amorphous Ga-Zn-O with Ga:Zn = 1:1, O atom (neighbours Ga at 1.83 Å (which has 3 O), Ga at 1.84 Å (4 O), Zn at 2.00 Å (4 O); 3.09 Å from the defect) at an O vacancy (charge +1; the missing O was bonded to 2 Ga and 1 Zn; nearest metals Ga at 1.8 Å, Ga at 1.9 Å, Zn at 2.6 Å, Ga at 3.5 Å and Ga at 3.8 Å)
functional: HSE06 on r2SCAN geometries
remark: a learned potential made the glass; this form is never the stable one in HSE06
net s spin on the atom (in its PAW sphere): 0.003 electrons
net p spin on the atom (in its PAW sphere): 0.039 electrons

the gas-phase reaction SiMe3(nPr) → SiHMe3 + propene
functional: ωB97M(2)//PBE0-D3(BJ)
remark: not checked against measurements
activation enthalpy at 298 K (one step): 363.4 kJ/mol

amorphous InGaZnO4 of low density (4.75 g/cm³), O atom (bonded to 1 In and 2 Ga; 2.93 Å from the defect) at an O vacancy holding one H (charge +1; as H on metal; the missing O was bonded to 1 In, 2 Ga and 1 Zn; nearest metals Ga at 1.9 Å, Ga at 2.2 Å, In at 2.3 Å, Zn at 2.5 Å and Ga at 3.0 Å)
functional: LAK on r2SCAN geometries
remark: such values missed their lab check; a learned potential made the glass
quadrupole coupling C_Q of ¹⁷O: 5.41 MHz

gaseous BCpCl2, name: dichloro(cyclopentadienyl)borane
functional: ωB97M-V//ωB97X-D3(BJ)
C 2p share of the extra electron's orbital in the relaxed anion: 75 %
B 2p share of the extra electron's orbital in the relaxed anion: 10 %
H 1s share of the extra electron's orbital in the relaxed anion: 5 %
share of the extra electron's orbital in the relaxed anion that lies outside the free atoms' occupied shells: 5 %
root-mean-square radius of the extra electron's orbital in the relaxed anion: 2.0 Å

amorphous In-Ga-O with In:Ga = 1:5, O vacancy holding one H (charge 0; as H on metal; the missing O was bonded to 1 In and 3 Ga; nearest metals Ga at 1.9 Å, Ga at 2.1 Å, In at 2.3 Å, Ga at 2.3 Å and In at 3.5 Å)
functional: LAK on r2SCAN geometries
remark: not checked against measurements; a learned potential made the glass; it may ionize in a larger cell; this form is never the stable one in HSE06
standard deviation of the whole ESR pattern from In, Ga and H hyperfine splittings: 135.6 mT
standard deviation of the whole ESR pattern from In, Ga and H hyperfine splittings (without the nucleus that adds most): 10.6 mT
participation ratio of the spin (as a share of a cell of about 180 atoms): 0.026

single V atom on freestanding 1H-MoSe$_2$ monolayer with one Se vacancy in the top Se layer
functional: HSE06+rVV10 on r2SCAN+rVV10 geometries
remark: the same calculation in r2SCAN+rVV10 missed its lab check
binding energy (at its deepest site, against the free atom, positive if bound): 4.08 eV
energy relative to the free atom (at the transition state for passing through): -1.15 eV
energy relative to an adatom on the pristine sheet (at its deepest site): -2.47 eV
energy relative to an adatom on the pristine sheet (at the transition state for passing through): 0.45 eV

polar orthorhombic ZrO$_2$(111) thin film (space group Pca2_1) with tungsten (111) top and bottom electrodes shorted together, 6 cation planes thick, bcc W strained to fit the film, abrupt single-domain model, polarization counted from cubic fluorite, at the interface that the polarization points toward
functional: r2SCAN+rVV10
remark: not checked against measurements; the electrode is strained by up to 7.2%
areal density of contacts from the film's O to the electrode's W: 6.6 per nm²
shortest length of contacts from the film's O to the electrode's W: 1.98 Å
mean length of contacts from the film's O to the electrode's W: 2.00 Å
areal density of contacts from the film's Zr to the electrode's W: 28.4 per nm²
shortest length of contacts from the film's Zr to the electrode's W: 3.07 Å
mean length of contacts from the film's Zr to the electrode's W: 3.52 Å

ferroelectric orthorhombic phase of HfO$_2$ with 12.5% Si on cation sites, the dopants filling neighbouring cation layers perpendicular to [100] one after another, mechanically free, Hf$_{28}$Si$_4$O$_{64}$ cell, lowest of the unconstrained pathways found for reversing the polarization of 32 formula units
functional: r2SCAN+rVV10
remark: the saddle is unconfirmed
volume per cation site (at the transition state): 33.49 Å³
calculated band gap (at the transition state): 4.65 eV

t-phase ZrO$_2$ (P42/nmc) with 6.25% Mn (cation-site basis) and 3.12% compensating O vacancies (O-site basis), zero stress, one Zr$_{30}$Mn$_2$O$_{62}$ special quasirandom structure (SQS)
functional: r2SCAN+rVV10
remark: not checked against measurements
mean optical permittivity: 5.06

hydrogen interstitial close to the amorphous HfO$_2$/amorphous In$_3$GaZn$_2$O$_8$ interface, 3.0 Å inside a-In$_3$GaZn$_2$O$_8$ from interface 1, coordinated by 1 O (q = +1) or by 1 Hf and 1 Zn (q = -1)
functional: HSE06
remark: one site in one model; a metastable level; its depth differs with its charge; this method missed its lab check
transition level above valence band of amorphous In3GaZn2O8 (0/-1): 1.12 eV
transition level below conduction band of amorphous In3GaZn2O8 (0/-1): 1.15 eV
transition level above valence band of amorphous HfO2 (0/-1): 1.41 eV
transition level below conduction band of amorphous HfO2 (0/-1): 4.14 eV

gas-phase protolysis Ti(N(CH3)2)4 + N2H4 → Ti(N(CH3)2)3(NH2NH) + HN(CH3)2
functional: transition-state theory with Eckart tunneling on r2SCAN-D4//ωB97X-D3(BJ)
remark: the same calculation in ωB97M-V missed its lab check on rates
log10 of the rate constant in cm³ molecule⁻¹ s⁻¹ (100 °C, high-pressure limit): -19.3
log10 of the rate constant in cm³ molecule⁻¹ s⁻¹ (200 °C, high-pressure limit): -18.6
log10 of the rate constant in cm³ molecule⁻¹ s⁻¹ (300 °C, high-pressure limit): -18.0
log10 of the rate constant in cm³ molecule⁻¹ s⁻¹ (400 °C, high-pressure limit): -17.5

zinc-blende CdS, nitrogen interstitial
functional: DD-RSH-CAM
remark: a lower state may be missing; a charge may not be stable; a further charge may be stable; this method missed its lab check
highest stable charge: 3 e

lithium–chromium neutral-atom pair in isolation, head-on approach along the lowest potential curve found, at the stated c.m. energy
functional: scalar-relativistic Hartree-Fock
remark: not checked against measurements
distance of closest approach (at 1 eV): 1.994 Å
distance of closest approach (at 3 eV): 1.608 Å
distance of closest approach (at 10 eV): 1.194 Å
distance of closest approach (at 30 eV): 0.904 Å
distance of closest approach (at 100 eV): 0.629 Å
distance of closest approach (at 300 eV): 0.4198 Å

bare RuAl(110), N atom (bonded to 2 C and Ti; N-C 1.45 Å, N-Ti 1.99 Å) of intact adsorbed Ti(NMe2)4, coverage 1.00 per nm²
functional: r2SCAN ΔSCF on r2SCAN+rVV10 geometries
remark: not checked against measurements; the hole is probably overscreened in this small cell; a charge-transfer final state, so the main line may lie higher
core-level N 1s binding-energy shift (relative to N bonded to 2 C and Ti in gaseous Ti(NMe2)4, after adding the adsorbate-free surface's work function): -0.42 eV
final-state (screening) part of the N 1s shift (relative to N bonded to 2 C and Ti in gaseous Ti(NMe2)4, after adding the adsorbate-free surface's work function): -1.76 eV

GaN (P6$_3$mc, #186), Si_Ga at an a-type edge threading dislocation, Burgers vector 1/3⟨11-20⟩, line along [0001], glide plane (1-100), core structure: 5/7 ring, one defect per 10.4 Å of line
functional: HSE06 on r2SCAN geometries
remark: the same calculation in r2SCAN missed its lab check in Si
binding energy to the dislocation (positive if they attract, charge +1): 0.83 eV

product complex of the gas-phase ligand exchange Al(CH3CH(CH3)O)(CH3)2 + Zn(C2H5)2 → Al(C2H5)(CH3)2 + Zn(CH3CH(CH3)O)(C2H5), spin multiplicity 1
functional: ωB97M-V//ωB97X-D3(BJ)
remark: not checked against measurements
enthalpy at 298 K relative to the separated reactants: -89.4 kJ/mol